DFT results

Calculations on monoclinic Ga$_{2}$O$_{3}$ in Cc with r²SCAN yield a maximum thickness-extensional electromechanical coupling k_t² of 25.0 %, a largest d$_{33}$ over all crystal orientations of 35.7 pC/N, a maximum longitudinal piezoelectric stress coefficient of 2.62 C/m², a highest e$_{31}$,f of a substrate-clamped film of 2.64 C/m², a maximum piezoelectric voltage constant g$_{33}$ of 149.7 mV m/N and a highest thin-film figure of merit for energy harvesting (e31,f²/ε) of 36.7 GPa. With r²SCAN, we obtain for tetragonal AgZnPO$_{4}$ in I$\bar{4}$ a maximum thickness-extensional electromechanical coupling k_t² of 7.8 %, a largest d$_{33}$ over all crystal orientations of 17.9 pC/N, a maximum longitudinal piezoelectric stress coefficient of 0.69 C/m², a maximum piezoelectric voltage constant g$_{33}$ of 217.0 mV m/N, a hydrostatic piezoelectric charge coefficient of 0.0 pC/N and a max. piezoelectric shear coefficient d$_{shear}$ of 56.7 pC/N. With r2SCAN+rVV10, we obtain for orthorhombic BaMgHF$_{3}$ in Cmc2$_{1}$ a maximum thickness-extensional electromechanical coupling k_t² of 6.7 %, a largest d$_{33}$ over all crystal orientations of 10.2 pC/N, a maximum longitudinal piezoelectric stress coefficient of 0.77 C/m², a highest e$_{31}$,f of a substrate-clamped film of 0.46 C/m², a maximum piezoelectric voltage constant g$_{33}$ of 105.6 mV m/N and a highest thin-film figure of merit for energy harvesting (e31,f²/ε) of 2.3 GPa. Calculations on wurtzite ZnO in P63mc with r2SCAN+rVV10 yield a maximum thickness-extensional electromechanical coupling k_t² of 8.8 %, a largest d$_{33}$ over all crystal orientations of 12.9 pC/N, a maximum longitudinal piezoelectric stress coefficient of 1.34 C/m², a highest e$_{31}$,f of a substrate-clamped film of 1.40 C/m², a maximum piezoelectric voltage constant g$_{33}$ of 117.7 mV m/N and a highest thin-film figure of merit for energy harvesting (e31,f²/ε) of 21.3 GPa. Calculations on Zr3SiO8 in I-42m with r²SCAN yield a maximum thickness-extensional electromechanical coupling k_t² of 11.6 %, a maximum longitudinal piezoelectric stress coefficient of 2.62 C/m², a highest e$_{31}$,f of a substrate-clamped film of 9.93 C/m², a highest thin-film figure of merit for energy harvesting (e31,f²/ε) of 161.3 GPa, a hydrostatic piezoelectric charge coefficient of 0.0 pC/N and a max. thickness-shear k² of 85.3 %. With r²SCAN, we obtain for RbIn(OH)4 in C2 a maximum thickness-extensional electromechanical coupling k_t² of 5.7 % and a maximum longitudinal piezoelectric stress coefficient of 0.43 C/m². With r²SCAN, we obtain for orthorhombic KLi$_{2}$Br$_{3}$ in Cmc2$_{1}$ a maximum thickness-extensional electromechanical coupling k_t² of 5.7 %, a largest d$_{33}$ over all crystal orientations of 22.7 pC/N, a maximum longitudinal piezoelectric stress coefficient of 0.27 C/m², a maximum piezoelectric voltage constant g$_{33}$ of 392.4 mV m/N, a hydrostatic piezoelectric charge coefficient of 1.1 pC/N and a max. piezoelectric shear coefficient d$_{shear}$ of 34.4 pC/N. With r²SCAN, we obtain for Li3SbS3 in R3m a maximum thickness-extensional electromechanical coupling k_t² of 3.1 %, a largest d$_{33}$ over all crystal orientations of 9.3 pC/N, a maximum longitudinal piezoelectric stress coefficient of 0.34 C/m², a highest e$_{31}$,f of a substrate-clamped film of 0.26 C/m², a maximum piezoelectric voltage constant g$_{33}$ of 130.9 mV m/N and a highest thin-film figure of merit for energy harvesting (e31,f²/ε) of 0.7 GPa. With r²SCAN, we obtain for monoclinic TaO(PO$_{4}$) in Cc a maximum thickness-extensional electromechanical coupling k_t² of 32.0 %, a largest d$_{33}$ over all crystal orientations of 56.9 pC/N, a maximum longitudinal piezoelectric stress coefficient of 11.67 C/m², a highest e$_{31}$,f of a substrate-clamped film of 6.31 C/m², a maximum piezoelectric voltage constant g$_{33}$ of 32.8 mV m/N and a highest thin-film figure of merit for energy harvesting (e31,f²/ε) of 30.2 GPa. With r²SCAN, we obtain for ice XI (H$_{2}$O) a maximum thickness-extensional electromechanical coupling k_t² of 12.7 %, a largest d$_{33}$ over all crystal orientations of 11.7 pC/N, a maximum longitudinal piezoelectric stress coefficient of 0.29 C/m², a highest e$_{31}$,f of a substrate-clamped film of 0.06 C/m², a maximum piezoelectric voltage constant g$_{33}$ of 389.8 mV m/N and a highest thin-film figure of merit for energy harvesting (e31,f²/ε) of 0.1 GPa. Calculations on monoclinic ordered Rb$_{0.5}$K$_{0.5}$IO$_{2}$F$_{2}$ in P2$_{1}$ with r2SCAN+rVV10 yield a maximum thickness-extensional electromechanical coupling k_t² of 11.8 %, a largest d$_{33}$ over all crystal orientations of 19.3 pC/N, a maximum longitudinal piezoelectric stress coefficient of 0.57 C/m², a highest e$_{31}$,f of a substrate-clamped film of 0.35 C/m², a maximum piezoelectric voltage constant g$_{33}$ of 274.4 mV m/N and a highest thin-film figure of merit for energy harvesting (e31,f²/ε) of 1.9 GPa. With r²SCAN, we obtain for orthorhombic K$_{2}$HgTiO$_{4}$ in Amm2 a maximum thickness-extensional electromechanical coupling k_t² of 46.1 %, a maximum longitudinal piezoelectric stress coefficient of 2.02 C/m², a hydrostatic piezoelectric charge coefficient of 23.0 pC/N, a lowest eigenvalue of the piezoelectric strain tensor d$_{3jk}$ (field along polar axis 3) of -4.3 pC/N and a max. thickness-shear k² of 96.5 %. Calculations on hexagonal HoGaO$_{3}$ in P6$_{3}$cm with r²SCAN yield a maximum thickness-extensional electromechanical coupling k_t² of 0.0 %, a largest d$_{33}$ over all crystal orientations of 0.3 pC/N, a maximum longitudinal piezoelectric stress coefficient of 0.08 C/m², a highest e$_{31}$,f of a substrate-clamped film of 0.07 C/m², a maximum piezoelectric voltage constant g$_{33}$ of 3.4 mV m/N and a highest thin-film figure of merit for energy harvesting (e31,f²/ε) of 0.0 GPa. Calculations on tetragonal Li$_{2}$PbGeO$_{4}$ in I$\bar{4}$2m with r²SCAN yield a maximum thickness-extensional electromechanical coupling k_t² of 4.8 %, a maximum longitudinal piezoelectric stress coefficient of 1.47 C/m², a highest e$_{31}$,f of a substrate-clamped film of 3.31 C/m², a highest thin-film figure of merit for energy harvesting (e31,f²/ε) of 29.6 GPa, a hydrostatic piezoelectric charge coefficient of 0.0 pC/N and a max. thickness-shear k² of 52.0 %. Calculations on KNa(IO3)2 in R3 with r²SCAN yield a maximum thickness-extensional electromechanical coupling k_t² of 35.9 %, a largest d$_{33}$ over all crystal orientations of 50.2 pC/N, a maximum longitudinal piezoelectric stress coefficient of 1.16 C/m², a highest e$_{31}$,f of a substrate-clamped film of 0.56 C/m², a maximum piezoelectric voltage constant g$_{33}$ of 388.2 mV m/N and a highest thin-film figure of merit for energy harvesting (e31,f²/ε) of 2.7 GPa. Calculations on orthorhombic Na$_{3}$Sm$_{2}$(BO$_{3}$)$_{3}$ in Ima2 with r²SCAN yield a maximum thickness-extensional electromechanical coupling k_t² of 5.2 %, a largest d$_{33}$ over all crystal orientations of 14.7 pC/N, a maximum longitudinal piezoelectric stress coefficient of 1.14 C/m², a highest e$_{31}$,f of a substrate-clamped film of 1.29 C/m², a maximum piezoelectric voltage constant g$_{33}$ of 84.6 mV m/N and a highest thin-film figure of merit for energy harvesting (e31,f²/ε) of 9.9 GPa. Calculations on hexagonal BaHSeI in P6$_{3}$mc with r2SCAN+rVV10 yield a maximum thickness-extensional electromechanical coupling k_t² of 1.8 %, a largest d$_{33}$ over all crystal orientations of 6.4 pC/N, a maximum longitudinal piezoelectric stress coefficient of 0.17 C/m², a maximum piezoelectric voltage constant g$_{33}$ of 105.8 mV m/N, a hydrostatic piezoelectric charge coefficient of 7.9 pC/N and a max. piezoelectric shear coefficient d$_{shear}$ of 12.4 pC/N. With r2SCAN+rVV10, we obtain for orthorhombic ZnGaON in Pmn2$_{1}$ a maximum thickness-extensional electromechanical coupling k_t² of 3.1 %, a largest d$_{33}$ over all crystal orientations of 5.0 pC/N, a maximum longitudinal piezoelectric stress coefficient of 0.97 C/m², a maximum piezoelectric voltage constant g$_{33}$ of 49.4 mV m/N, a hydrostatic piezoelectric charge coefficient of 0.7 pC/N and a max. piezoelectric shear coefficient d$_{shear}$ of 7.9 pC/N. With r²SCAN, we obtain for tetragonal Li$_{3}$VS$_{4}$ in I$\bar{4}$2m a maximum thickness-extensional electromechanical coupling k_t² of 1.7 %, a largest d$_{33}$ over all crystal orientations of 10.2 pC/N, a maximum longitudinal piezoelectric stress coefficient of 0.26 C/m², a highest e$_{31}$,f of a substrate-clamped film of 0.33 C/m², a maximum piezoelectric voltage constant g$_{33}$ of 126.4 mV m/N and a highest thin-film figure of merit for energy harvesting (e31,f²/ε) of 1.4 GPa. Calculations on tetragonal NaAlS$_{2}$ in I$\bar{4}$2d with r2SCAN+rVV10 yield a maximum thickness-extensional electromechanical coupling k_t² of 8.7 %, a maximum longitudinal piezoelectric stress coefficient of 0.64 C/m², a highest e$_{31}$,f of a substrate-clamped film of 1.69 C/m², a highest thin-film figure of merit for energy harvesting (e31,f²/ε) of 31.0 GPa, a hydrostatic piezoelectric charge coefficient of 0.0 pC/N and a max. thickness-shear k² of 48.8 %. Calculations on rhombohedral CsPbF$_{3}$ with r²SCAN yield a maximum thickness-extensional electromechanical coupling k_t² of 12.5 %, a maximum longitudinal piezoelectric stress coefficient of 0.89 C/m², a highest e$_{31}$,f of a substrate-clamped film of 1.06 C/m², a highest thin-film figure of merit for energy harvesting (e31,f²/ε) of 7.8 GPa, a hydrostatic piezoelectric charge coefficient of 9.3 pC/N and a lowest eigenvalue of the piezoelectric strain tensor d$_{3jk}$ (field along polar axis 3) of -9.4 pC/N. With r²SCAN, we obtain for hexagonal KBH$_{4}$ in P6$_{3}$mc a maximum thickness-extensional electromechanical coupling k_t² of 13.6 %, a maximum longitudinal piezoelectric stress coefficient of 0.28 C/m², a highest e$_{31}$,f of a substrate-clamped film of 0.29 C/m², a highest thin-film figure of merit for energy harvesting (e31,f²/ε) of 2.2 GPa, a hydrostatic piezoelectric charge coefficient of 5.0 pC/N and a lowest eigenvalue of the piezoelectric strain tensor d$_{3jk}$ (field along polar axis 3) of -18.1 pC/N. With r²SCAN, we obtain for NaLiNb2O6 in R3 a maximum thickness-extensional electromechanical coupling k_t² of 36.2 %, a largest d$_{33}$ over all crystal orientations of 65.9 pC/N, a maximum longitudinal piezoelectric stress coefficient of 5.14 C/m², a highest e$_{31}$,f of a substrate-clamped film of 5.56 C/m², a maximum piezoelectric voltage constant g$_{33}$ of 94.2 mV m/N and a highest thin-film figure of merit for energy harvesting (e31,f²/ε) of 58.2 GPa. With r²SCAN, we obtain for tetragonal Na$_{5}$Li$_{4}$Ta$_{3}$S$_{12}$ in I$\bar{4}$2m a maximum thickness-extensional electromechanical coupling k_t² of 4.2 %, a largest d$_{33}$ over all crystal orientations of 20.1 pC/N, a maximum longitudinal piezoelectric stress coefficient of 0.32 C/m², a highest e$_{31}$,f of a substrate-clamped film of 0.46 C/m², a maximum piezoelectric voltage constant g$_{33}$ of 288.3 mV m/N and a highest thin-film figure of merit for energy harvesting (e31,f²/ε) of 3.4 GPa. With r²SCAN, we obtain for cubic KCaIrH$_{6}$ in F$\bar{4}$3m a maximum thickness-extensional electromechanical coupling k_t² of 7.9 %, a largest d$_{33}$ over all crystal orientations of 17.6 pC/N, a maximum longitudinal piezoelectric stress coefficient of 0.69 C/m², a highest e$_{31}$,f of a substrate-clamped film of 0.74 C/m², a maximum piezoelectric voltage constant g$_{33}$ of 173.9 mV m/N and a highest thin-film figure of merit for energy harvesting (e31,f²/ε) of 5.9 GPa. Calculations on rhombohedral Na$_{2}$BiCuBr$_{6}$ in R3 with r2SCAN+rVV10 yield a maximum thickness-extensional electromechanical coupling k_t² of 2.9 %, a largest d$_{33}$ over all crystal orientations of 15.6 pC/N, a maximum longitudinal piezoelectric stress coefficient of 0.20 C/m², a maximum piezoelectric voltage constant g$_{33}$ of 239.0 mV m/N, a hydrostatic piezoelectric charge coefficient of 4.4 pC/N and a max. piezoelectric shear coefficient d$_{shear}$ of 19.1 pC/N. Calculations on rhombohedral KBaTiTaO$_{6}$ in R3m with r²SCAN yield a maximum thickness-extensional electromechanical coupling k_t² of 51.8 %, a maximum longitudinal piezoelectric stress coefficient of 9.96 C/m², a highest e$_{31}$,f of a substrate-clamped film of 20.55 C/m², a maximum piezoelectric voltage constant g$_{33}$ of 82.9 mV m/N, a highest thin-film figure of merit for energy harvesting (e31,f²/ε) of 140.7 GPa and a hydrostatic piezoelectric charge coefficient of 30.4 pC/N. With r2SCAN+rVV10, we obtain for zincblende MgSe a maximum thickness-extensional electromechanical coupling k_t² of 1.6 %, a largest d$_{33}$ over all crystal orientations of 5.5 pC/N, a maximum longitudinal piezoelectric stress coefficient of 0.28 C/m², a highest e$_{31}$,f of a substrate-clamped film of 0.25 C/m², a maximum piezoelectric voltage constant g$_{33}$ of 90.1 mV m/N and a highest thin-film figure of merit for energy harvesting (e31,f²/ε) of 1.1 GPa. With r²SCAN, we obtain for wurtzite CdTe in P6$_{3}$mc a maximum thickness-extensional electromechanical coupling k_t² of 0.1 %, a largest d$_{33}$ over all crystal orientations of 2.0 pC/N, a maximum longitudinal piezoelectric stress coefficient of 0.07 C/m², a highest e$_{31}$,f of a substrate-clamped film of 0.10 C/m², a maximum piezoelectric voltage constant g$_{33}$ of 22.3 mV m/N and a highest thin-film figure of merit for energy harvesting (e31,f²/ε) of 0.1 GPa. Calculations on rhombohedral KIO$_{3}$ with r²SCAN yield a maximum thickness-extensional electromechanical coupling k_t² of 52.9 %, a largest d$_{33}$ over all crystal orientations of 63.4 pC/N, a maximum longitudinal piezoelectric stress coefficient of 1.51 C/m², a highest e$_{31}$,f of a substrate-clamped film of 0.40 C/m², a maximum piezoelectric voltage constant g$_{33}$ of 419.0 mV m/N and a highest thin-film figure of merit for energy harvesting (e31,f²/ε) of 1.1 GPa. Calculations on hexagonal Ba$_{4}$OI$_{3}$Cl$_{3}$ in P6$_{3}$mc with r2SCAN+rVV10 yield a maximum thickness-extensional electromechanical coupling k_t² of 10.3 %, a largest d$_{33}$ over all crystal orientations of 33.3 pC/N, a maximum longitudinal piezoelectric stress coefficient of 0.46 C/m², a highest e$_{31}$,f of a substrate-clamped film of 0.49 C/m², a maximum piezoelectric voltage constant g$_{33}$ of 331.0 mV m/N and a highest thin-film figure of merit for energy harvesting (e31,f²/ε) of 2.6 GPa. Calculations on tetragonal Na$_{2}$TiSi$_{4}$O$_{11}$ in I4 with r²SCAN yield a maximum thickness-extensional electromechanical coupling k_t² of 4.5 %, a largest d$_{33}$ over all crystal orientations of 4.6 pC/N, a maximum longitudinal piezoelectric stress coefficient of 0.61 C/m², a highest e$_{31}$,f of a substrate-clamped film of 0.20 C/m², a maximum piezoelectric voltage constant g$_{33}$ of 75.0 mV m/N and a highest thin-film figure of merit for energy harvesting (e31,f²/ε) of 0.7 GPa.